Calculated properties

When an In atom (bonded to 5 O at 2.09 to 2.26 Å) in amorphous 10:1:1 indium-gallium-zinc oxide (defect-free, quenched sample 2) is calculated with LAK on r2SCAN geometries (remark: such values missed their lab check, which had only other elements; a learned potential made the glass), the ¹¹⁵In quadrupolar coupling constant C_Q is 329 MHz.

We ran r2SCAN+rVV10 on the reaction Ru(dmbd)(CO)3 → Ru(dmbd)(CO)2* + CO (Ru(dmbd)(CO)3 = tricarbonyl(2,3-dimethylbutadiene)ruthenium) on AlN(0001), with NH2 on three in four of the top Al atoms and NH3 on the rest (1.00 nm² cell) (remark: not checked against measurements; the polar slab has an unscreened field) and found that its reaction energy from the separated reactants to the adsorbed products is 0.65 eV, its ΔE, separated reactants → separated products is 0.86 eV, its E(separated products) − E(separated reactants), with the surface annealed is 0.63 eV and its energy cost of desorbing the volatile by-product is 0.22 eV.

When gaseous PtBr2(CO) (name: dibromo(carbonyl)platinum) is calculated with ωB97M-V//ωB97X-D3(BJ) (remark: not checked against measurements), the IP_vert is 9.62 eV, the adiabatic ionisation potential (AIP) is 9.49 eV, the VEA is 2.63 eV, the adiabatic EA is 3.23 eV and the VDE of the anion is 3.69 eV.

When the Ir(CO)₃ + HCl abstraction channel of the gas-phase H + IrCl(CO)₃ reaction is calculated with ωB97M-V//ωB97X-D3(BJ) (remark: this method missed its lab check on activation energies; strong spin-orbit coupling is left out), the activation enthalpy at 298 K relative to the separated reactants on the doublet surface is -26.8 kJ/mol.

When Mo(CO)₆ on an initially clean (110) surface of NiAl (coverage 1.08 per nm², intact) is calculated with vdW-DF2 (remark: the same calculation in r2SCAN+rVV10 missed its lab check; at best metastable, as a reacted form is lower in r2SCAN+rVV10), the electronic adsorption energy ΔE_ads, exothermic negative is 0.77 eV.

When the reaction O-H* + MoO2Cl2 → O-MoO2Cl* + HCl at a full inhibitor layer of aniline (bound by aniline + OH* → C6H6N* + H2O; 2.7 per nm²) on OH-terminated amorphous TiO₂ (4.1 OH nm⁻²) (1.46 nm² cell, gas at 10 Pa) is calculated with transition-state theory on r2SCAN+rVV10 (remark: not checked against measurements; one patch of a glass that a learned potential made; with estimated vibrations), the log10 k_des (k_des in s⁻¹) for the gaseous product at 400 °C is 11.7 and the log10 γ (γ = reaction probability per collision) at 400 °C is 0.0.

When the reaction Rh(acac)(cod)* → Rh(cod)* + acac* on Rh(111) precovered with 3.8 NH per nm² (1.57 nm² cell, acac: acetylacetonate, cod: 1,5-cyclooctadiene) is calculated with harmonic transition-state theory on RPBE//rev-vdW-DF2 (remark: DFT didn't follow the whole path; may be too fast, as any rise to the separated fragments isn't counted; the reactant is unbound in this method, so this means little), the log10(k1/s⁻¹), forward step, T = 200 °C is 9.8, the log10(k1/s⁻¹), forward step, T = 300 °C is 10.5 and the log10(k1/s⁻¹), forward step, T = 400 °C is 10.9.

When a C atom (in C2H8HfInO3; bonded to 3 H and In; one of 2 alike) of the adsorbed product of the step Hf-O-H* + InMe3 → Hf-O-InMe2* + CH4 (earlier: HfCl4 binds at O-H and loses Cl as HCl, then H2O replaces the grafted group's Cl with OH, releasing HCl (three times)) on SiO₂(101) (α-cristobalite, single SiOH: 4.9 nm⁻²) (coverage 0.61 per nm²) is calculated with r2SCAN+rVV10 (remark: the product may have lower forms), the length of the C–H bond is 1.09 Å, the length of the C–In bond is 2.14 Å and the Δz above the uppermost heavy atom of the adsorbate-free surface is 2.0 Å.

When one W atom on free-standing pristine monolayer 1H-WSe2, at 2% biaxial tension is calculated with RPBE on r2SCAN+rVV10 geometries (remark: not checked against measurements; the top is a crossing of two electronic states; assumes that the spin changes freely; a lower state that displaces an atom of the sheet isn't counted), the out-of-plane migration barrier through the layer, starting at the deepest site is 2.50 eV.

We ran r2SCAN+rVV10 on the reaction In (adatom) + Sb (top layer) → In (top layer) + Sb (adatom) (incorporation of an adatom) on clean Si(001)-2×1, with its top layer of Sb (2.36 nm² cell) and found that its Hirshfeld charge of the In atom (in the top layer) is 0.15 e.

We ran PBEsol + non-self-consistent spin-orbit coupling on rescaled r2SCAN geometries on a free-standing 1.16 nm thick (100) film of Ir (Fm-3m) (6 atomic layers, with 6.7 H atoms/nm² adsorbed in an ordered layer on the top face, 300 K, current along [001]) (remark: not checked against measurements) and found that its ballistic-limit G/W is 19.1 G₀/nm, its ballistic conductance per unit cross-sectional area is 1.29 ×10¹⁵ S/m², its ballistic conductance per unit area relative to bulk is 0.660, its (σ/τ)/(σ/τ)_bulk at equal constant τ is 0.430 and its ballistic conductance relative to the clean film along the same crystal direction is 0.843.

When decomposition of adsorbed CCHCHCHC to adsorbed CHCHCHC and adsorbed atomic carbon on the Ru(0001) surface is calculated with RPBE//rev-vdW-DF2 (remark: not checked against measurements), the ΔrE for separately adsorbed species is 0.42 eV.

We ran LAK on r2SCAN geometries on a Ga atom (bonded to 4 O; 3.73 Å from the defect) at an O vacancy holding one H (charge +1; as H on metal; the missing O was bonded to 3 In and 1 Ga; nearest metals In at 1.9 Å, In at 2.5 Å, In at 2.6 Å, Ga at 2.7 Å and Zn at 3.0 Å) in amorphous 1:2:1 indium-gallium-zinc oxide (remark: such values missed their lab check; a learned potential made the glass; includes a lasting rearrangement of the glass) and found that its ⁷¹Ga quadrupolar coupling constant C_Q is 20.3 MHz.

We ran RPBE on rescaled r2SCAN geometries on a freestanding 1.77 nm thick membrane with (110) surface orientation, made of copper (Fm-3m, no. 225) (14 atomic layers) (remark: this method missed its lab check on elements' work functions) and found that its work function Φ is 4.23 eV.

We ran r2SCAN+rVV10 on tetragonal (P42/nmc) HfO2 with Sr on 6.25% of the cation sites and compensating vacancies on 3.12% of the O sites (clamped to the polar phase's (111) plane at +2% biaxial strain, in its own lowest orientation, one quasi-random Hf30Sr2O62 cell) (remark: the tetragonal cell is distorted, and is tetragonal only on average) and found that its effective number of nearest neighbors of Sr is 7.1, its mean bond length at Sr sites is 2.482 Å, its effective number of nearest neighbors of Hf is 6.5, its mean bond length at Hf sites is 2.133 Å, its effective number of nearest neighbors of O is 3.3 and its mean bond length at O sites is 2.141 Å.

We ran transition-state theory on optB88-vdW//r2SCAN+rVV10 (no better than guessing on published processes) on the initial uptake of (1-ethyl-1,4-cyclohexadiene)(ethylbenzene)ruthenium after the inhibitor trimethoxy(propyl)silane (100 Pa; a layer with a one-molecule gap in each cell wherever it stays) on clean Ru(0001) vs. amorphous SiO₂ with 4.1 OH/nm² (precursor at 10 Pa) (remark: r2SCAN+rVV10 missed its lab check on sticking probabilities; first steps on ideal surfaces, not a film's selectivity; one patch of a glass that a learned potential made; the limits are for a further step that takes 1 s or no time; the reference surface relaxed to a lower form; the slab has a lower form; this approach missed its lab check on selectivity; uptake on Ru(0001) may be too high; uptake on SiO2 is rough) and found that its lower bound on log10(r_uptake on Ru(0001) / r_uptake on SiO₂) at 250 °C is 16.1, its lower bound on log10(r_uptake on Ru(0001) / r_uptake on SiO₂) at 350 °C is 14.5, its upper bound of log_10(r_Ru(0001)/r_SiO₂), r = uptake rate, at 250 °C is 17.7 and its upper bound of log_10(r_Ru(0001)/r_SiO₂), r = uptake rate, at 350 °C is 18.1.